Computed values

With r²SCAN, we obtain for K4MnCl6 [Im-3m] an a of 8.881 Å.

Calculations on Ba2Bi3SbO8 [Cm] with r2SCAN+D3(BJ) yield a formation enthalpy of -1.94 eV atom⁻¹.

Calculations on the MgAuBiTe3(1 1 0) surface [P2_1/m] (7.8 Å film) with TM yield an ionisation energy of 4.94 eV.

With r2SCAN+rVV10, we obtain for Cu substituting for Ni in RhPdNiAl [F-43m] (1 in 8) a N(E) within ~0.4 eV of EF of 0.640 states/eV per atom, a degree of spin polarisation around EF of -61.16 %, a total spin moment ms of the cell of 7.364 Bohr magnetons and a max. atomic spin moment ms of 0.914 Bohr magnetons.